{"formula": "Li2GeO3", "sg": "C2/c", "xc": "r2SCAN meta-GGA", "crystal density [g/cm^3]": 4.58, "energy relative to competing phases [meV/atom]": 55, "atomization energy per atom [eV per atom]": 4.67, "expt.": "Li2GeO3 (Cmc21): density 3.5 g/cm³ (single crystal, 293 K, ultrasonic velocity)"}
{"formula": "N3S4Br", "sg": "P21/m", "xc": "r2SCAN+D4", "crystal density [g/cm^3]": 2.26}
{"formula": "NaSnP", "sg": "P63mc", "xc": "rev-vdW-DF2", "crystal density [g/cm^3]": 3.74}
{"formula": "LiZnMn2Te4", "sg": "I-4", "xc": "DFT (PBE)", "crystal density [g/cm^3]": 4.74, "energy relative to competing phases [meV/atom]": 90, "atomization energy per atom [eV per atom]": 2.84, "electronic density of states at the Fermi level N(EF) [per eV per atom]": 0.41}
{"formula": "AlO(OH)", "sg": "Cmc21", "xc": "r2SCAN meta-GGA", "crystal density [g/cm^3]": 3.11, "atomization energy per atom [eV per atom]": 5.39, "expt.": "AlO(OH) (diaspore, Pnma): density 3.38 g/cm³ (298 K)"}
{"formula": "tetragonal Heusler Rh2MnSb", "xc": "DFT (PBE)", "crystal density [g/cm^3]": 10.24, "energy relative to competing phases [meV/atom]": 37, "atomization energy per atom [eV per atom]": 4.83, "electronic density of states at the Fermi level N(EF) [per eV per atom]": 0.37}
{"formula": "Cs2MnCl6", "sg": "Fm-3m", "xc": "r2SCAN+rVV10", "crystal density [g/cm^3]": 3.45, "energy relative to competing phases [meV/atom]": -79, "atomization energy per atom [eV per atom]": 3.29}
{"formula": "Na2PbGe2O7", "sg": "C2/c", "xc": "r2SCAN meta-GGA", "crystal density [g/cm^3]": 5.43, "atomization energy per atom [eV per atom]": 4.39}
{"formula": "CsI3", "sg": "Pnma", "xc": "DFT (PBE)", "crystal density [g/cm^3]": 3.98, "energy relative to competing phases [meV/atom]": -12, "atomization energy per atom [eV per atom]": 2.01, "expt.": "density 4.47 g/cm³"}
{"formula": "CoF4", "sg": "P-1", "xc": "r2SCAN+U", "crystal density [g/cm^3]": 3.86, "energy relative to competing phases [meV/atom]": 70}
{"formula": "ZnAl2Te4", "sg": "C2/m", "xc": "r2SCAN+rVV10", "crystal density [g/cm^3]": 4.74, "energy relative to competing phases [meV/atom]": 75, "atomization energy per atom [eV per atom]": 3.22, "expt.": "ZnAl2Te4 (phase not stated): density 4.95 g/cm³ (defect chalcopyrite structure uncertain)"}
{"formula": "VPSe3", "sg": "C2/m", "xc": "r2SCAN meta-GGA", "crystal density [g/cm^3]": 4.47, "energy relative to competing phases [meV/atom]": -54, "atomization energy per atom [eV per atom]": 3.74}